DFT results

Compound  Case  Functional  Remark  Vacuum level shift relative to the unmodified surface, referenced to the electrostatic potential deep in the slab [eV]
initially bare α-Al2O3(1-102), after replacing 4.1 O per nm² by 2 F each  1.22 nm² cell  r2SCAN+rVV10  a rebuilt layer, which a real surface needn't reach  1.56